Simulation summary

With r2SCAN+rVV10, we obtain for the tetragonal (P42/nmc) phase of ZrO2 doped with Sr on 6.25% of cation sites, with 3.12% of the O sites vacant for charge compensation (fully relaxed, single Zr30Sr2O62 SQS) a density of 5.972 g/cm³ and an effective polar phonon frequency of 200 cm-1.

With r2SCAN+rVV10, we obtain for wurtzite AlN with Ga on 16.7% of the cation sites and Lu on 16.7% of the cation sites (stress-free, one quasi-random Al32Ga8Lu8N48 cell) a density of 5.296 g/cm³, an effective polar phonon frequency (perpendicular to c) of 604 cm-1 and an effective polar phonon frequency (along c) of 536 cm-1.

With r2SCAN+rVV10, we obtain for wurtzite ZnO with Ca on 25% of the cation sites ((0001) film at -3% biaxial strain, one quasi-random Zn36Ca12O48 cell) a density of 4.969 g/cm³, an effective polar phonon frequency (perpendicular to c) of 398 cm-1 and an effective polar phonon frequency (along c) of 379 cm-1.

With r2SCAN+rVV10, we obtain for wz-AlN:Mg,Zr with 16.7% Mg and 16.7% Zr as percentages of all cation sites ((0001) film, biaxial strain ε = +1%, one quasi-random cation arrangement in an Al32Mg8Zr8N48 cell) a density of 3.675 g/cm³, an effective polar phonon frequency (perpendicular to c) of 590 cm-1 and an effective polar phonon frequency (along c) of 471 cm-1.

With r2SCAN+rVV10, we obtain for monoclinic (P21/c) ZrO2 (clamped to the polar phase's (001) plane at +3% biaxial strain, in its own lowest orientation) a density of 5.735 g/cm³ and an effective polar phonon frequency of 342 cm-1.

With r2SCAN+rVV10, we obtain for wurtzite ZnO with Li on 16.7% of the cation sites and Y on 16.7% of the cation sites (stress-free, one quasi-random Zn32Li8Y8O48 cell) a density of 5.154 g/cm³, an effective polar phonon frequency (perpendicular to c) of 352 cm-1 and an effective polar phonon frequency (along c) of 305 cm-1.

Calculations on wz-AlN:Mg,Ti with 8.33% Mg and 8.33% Ti as percentages of all cation sites ((0001) film, biaxial strain ε = +2%, one quasi-random cation arrangement in an Al40Mg4Ti4N48 cell) with r2SCAN+rVV10 yield a density of 3.229 g/cm³, an effective polar phonon frequency (perpendicular to c) of 620 cm-1 and an effective polar phonon frequency (along c) of 537 cm-1.

Calculations on tetragonal (P42/nmc) Hf0.75Zr0.25O2 (stress-free, one quasi-random Hf24Zr8O64 cell) with r2SCAN+rVV10 yield a density of 9.462 g/cm³ and an effective polar phonon frequency of 162 cm-1.

With r2SCAN+rVV10, we obtain for polar orthorhombic (Pca21) ZrO2 with Y on 6.25% of the cation sites and Nb on 6.25% of the cation sites ((001) film, biaxial strain ε = 0%, one quasi-random cation arrangement in a Zr28Y2Nb2O64 cell) a density of 6.009 g/cm³ and an effective polar phonon frequency of 299 cm-1.

With r2SCAN+rVV10, we obtain for monoclinic P21/c ZrO2 co-doped with La (6.25%) and Nb (6.25%) on the cation sublattice (epitaxially strained to the (001) plane of the polar phase at +2% biaxial strain, in its own lowest-energy orientation, single Zr28La2Nb2O64 SQS) a density of 5.842 g/cm³ and an effective polar phonon frequency of 324 cm-1.

With PBEsol, we obtain for randomly placed Si vacancies in TaSi2 (P6222) (12.2 per 100 lattice sites, or 18% of the Si sites) a density of 9.05 g/cm³ and a volume change from the perfect crystal with as many sites (uncertain by 0.5 points or more) of -3.1 %.

With PBEsol, we obtain for site-exchange disorder in cobalt monosilicide (P213, cubic) (long-range order parameter 0.50, where 1 is ordered and 0 random, begun with parallel moments) (remark: the lattice partly rebuilt itself on relaxing; a cell changed shape, which a film might not allow; not fully relaxed) a density of 6.42 g/cm³ and a volume change from the perfect crystal with as many sites (uncertain by 0.5 points or more) of 6.7 %.